cubic perovskite BaMoO3 (Pm-3m), at 2 GPa by PBEsol -> mean atomic volume 13 Å³/atom